Simulation summary

Task: estimate the GGA-PBE result for Rb3NiSn4 (Pmmn).
Answer: lattice constant a 7.398 Å, lattice constant b 13.77 Å and lattice constant c 6.155 Å

Q: What does GGA-PBE give for Al2SnWO8 (Cm, monoclinic)?
A: The lattice constant a is 12.34 Å, the lattice constant b is 3.817 Å, the lattice constant c is 6.531 Å, the density is 5.488 g/cm³, the mean distance to the nearest neighbour is 1.853 Å and the β of the conventional cell is 107.7 °.

Q: What does GGA-PBEsol give for a sheet of Ta2PdSe6 (-0.8% uniaxial strain in its plane, at right angles to a shortest lattice vector)?
A: The lattice constant a is 3.351 Å, the lattice constant b is 18.60 Å, the mean distance to the nearest neighbour is 2.516 Å, the height between the outermost atoms is 3.928 Å, the shortest distance from Pd to its first shell of neighbours is 2.443 Å and the longest distance from Pd to its first shell of neighbours is 2.447 Å.

Task: estimate the GGA-PBE result for MnFeNi2 (C2/m) (+2% uniaxial strain along [100]) (remark: not the ground state).
Answer: lattice constant a 8.573 Å, lattice constant b 2.507 Å, lattice constant c 4.322 Å, density 8.305 g/cm³, mean distance to the nearest neighbour 2.494 Å and shortest distance from Mn to its first shell of neighbours 2.498 Å

Task: estimate the GGA-PBE result for W7Mo (C2/m, monoclinic) (uniaxial [010] strain of +1.6%).
Answer: lattice constant a 5.480 Å, lattice constant b 9.133 Å, lattice constant c 5.483 Å, density 17.74 g/cm³, mean distance to the nearest neighbour 2.740 Å and shortest distance from W to its first shell of neighbours 2.740 Å

Q: What does DFT-LDA give for CdHgTe2 (P4/mmm, tetragonal) (uniaxial [001] strain of +1.5%)?
A: The lattice constant a is 4.196 Å, the lattice constant c is 6.040 Å, the density is 8.873 g/cm³, the mean distance to the nearest neighbour is 2.967 Å, the shortest distance from Cd to its first shell of neighbours is 2.967 Å and the longest distance from Cd to its first shell of neighbours is 3.020 Å.

Task: estimate the PBE+U result for DyCo3O6 (Cmmm).
Answer: lattice constant a 6.842 Å, lattice constant b 9.854 Å and lattice constant c 3.321 Å

Q: What does GGA-PBEsol give for a sheet of CoNiBr4?
A: The lattice constant a is 3.585 Å, the lattice constant b is 6.311 Å, the mean distance to the nearest neighbour is 2.504 Å and the height between the outermost atoms is 2.829 Å.

Q: What does GGA-PBEsol give for WMoCSi (P3m1) (+2% biaxial strain in the (0001) plane)?
A: The lattice constant a is 3.021 Å, the lattice constant c is 6.422 Å, the density is 10.47 g/cm³, the mean distance to the nearest neighbour is 2.292 Å, the shortest distance from Mo to its first shell of neighbours is 2.231 Å and the longest distance from Mo to its first shell of neighbours is 2.231 Å.

Q: What does GGA-PBE give for In2GaAlSb4 (Cm, monoclinic) (ε_biax = +4.5% in the (001) plane)?
A: The lattice constant a is 15.73 Å, the lattice constant b is 4.746 Å, the lattice constant c is 7.666 Å, the density is 4.830 g/cm³, the mean distance to the nearest neighbour is 2.781 Å and the shortest distance from Al to its first shell of neighbours is 2.714 Å.

In the lab, unstrained SiC (8H, P63mc) shows a = 3.079, c = 20.147 Å (300 K). In the lab, unstrained SiC (phase not stated) shows a density of 3.21 g/cm³ (platelets).
Q: What does GGA-PBE give for 8H-silicon carbide (ε_biax = +0.75% in the (0001) plane)?
A: The lattice constant a is 3.123 Å, the lattice constant c is 20.25 Å, the density is 3.114 g/cm³, the mean distance to the nearest neighbour is 1.903 Å, the shortest distance from C to its first shell of neighbours is 1.902 Å and the longest distance from C to its first shell of neighbours is 1.911 Å.

Task: estimate the GGA-PBE result for Eu3GaO (Pm-3m) (+1.5% uniaxial strain along [111]).
Answer: lattice constant a 4.964 Å, density 7.356 g/cm³, mean distance to the nearest neighbour 2.683 Å, shortest distance from Eu to its first shell of neighbours 2.482 Å, longest distance from Eu to its first shell of neighbours 2.482 Å and mean transverse strain -0.371 %